Ga$_2$SiSe (#122), (1 1 0) face, 6.0 Å thick film / DFT-LDA (remark: doubtful: it includes the strain energy of another functional's geometry) / surface formation energy 0.82 J/m^2
K$_4$CdBi$_2$ (#166), (11$\bar{2}$0) face, 15.2 Å thick film / GGA-PBEsol / surface formation energy 0.24 J/m^2